Calculated properties

With rev-vdW-DF2, we obtain for NbMo3SSe7 (Pm) a density of states within about 0.4 eV of the Fermi energy of 0.343 states/eV per atom.

With LAK, we obtain for GeHf6C6Sn (R3m) a density of states within about 0.4 eV of the Fermi energy of 0.175 states/eV per atom.

With HISS, we obtain for GaCu9Sc2 (P4/mmm, no. 123) a density of states within about 0.4 eV of the Fermi energy of 0.344 states/eV per atom.

With GGA-PBEsol, we obtain for Ca4Ni4Si3Ge (R3) (+4.5% biaxial strain in the (0001) plane) a density of states within about 0.4 eV of the Fermi energy of 0.415 states/eV per atom, a strain energy per atom of 28.45 meV atom⁻¹ and a mean biaxial stress (tension positive) of 4.896 GPa.

With GGA-PBEsol, we obtain for ZrFe2Cu6S8 (P-4m2, no. 115) (remark: not the ground state; doubtful: the average over energy may be far from the value at the Fermi level itself, and can even change the other way) a density of states within about 0.4 eV of the Fermi energy of 0.471 states/eV per atom.

With r2SCAN+D3(BJ)-ATM, we obtain for Cu3SrBa2As3 (R32, no. 155) (+1% uniaxial strain along [11-20]) a density of states within about 0.4 eV of the Fermi energy of 0.214 states/eV per atom, a strain energy per atom of 0.820 meV atom⁻¹ and a uniaxial stress (tension positive) of 1.149 GPa.

With GGA-PBEsol, we obtain for Sc4AsTeSe3 (P1, no. 1) (Cm order) a density of states within about 0.4 eV of the Fermi energy of 0.318 states/eV per atom.

With GAM, we obtain for Ni6HfGe6 (P6/mmm, no. 191) (+1.5% biaxial strain in the (0001) plane) a density of states within about 0.4 eV of the Fermi energy of 0.580 states/eV per atom, a strain energy per atom of 5.792 meV atom⁻¹ and a mean biaxial stress (tension positive) of 4.887 GPa.

Calculations on SnAlNi2Co2 (Pmc21, no. 26) (on the lattice of Co2Ni2SnSi) with GGA-PBEsol yield a density of states within about 0.4 eV of the Fermi energy of 0.938 states/eV per atom, a spin polarization near the Fermi level of -38.99 % and a largest single-site spin moment (m_max) of 0.779 Bohr magnetons.

With AM05, we obtain for MoZrSi2C4 (P3m1, no. 156) (P3m1 order with 40% unlike pairs) (remark: doubtful: the average over energy may be far from the value at the Fermi level itself, and can even change the other way) a density of states within about 0.4 eV of the Fermi energy of 0.398 states/eV per atom.

Calculations on CdAl7Ir2Sr2 (P2/m, no. 10) with r²SCAN yield a density of states within about 0.4 eV of the Fermi energy of 0.344 states/eV per atom.

With r²SCAN, we obtain for Re2Ti2S3Te5 (P3m1) a density of states within about 0.4 eV of the Fermi energy of 0.612 states/eV per atom.

With HSE, we obtain for Cu2SnIn (P-3m1, no. 164) (P-3m1 order with 50% unlike pairs) a density of states within about 0.4 eV of the Fermi energy of 0.288 states/eV per atom.

With r²SCAN, we obtain for Fe3RuTi4 (I4/mmm, no. 139) (at 2 GPa) (remark: doubtful: the average over energy may be far from the value at the Fermi level itself, and can even change the other way) a density of states within about 0.4 eV of the Fermi energy of 0.302 states/eV per atom.

Calculations on MnY2S4 (Cmc21, no. 36) (spins ferromagnetic) with GGA-PBEsol yield a density of states within about 0.4 eV of the Fermi energy of 0.225 states/eV per atom, a spin polarization near the Fermi level of 80.03 % and a largest single-site spin moment (m_max) of 4.108 Bohr magnetons.

Calculations on HgLiRbKF6 (I-4m2, no. 119) with GGA-PBEsol yield a density of states within about 0.4 eV of the Fermi energy of 0.453 states/eV per atom.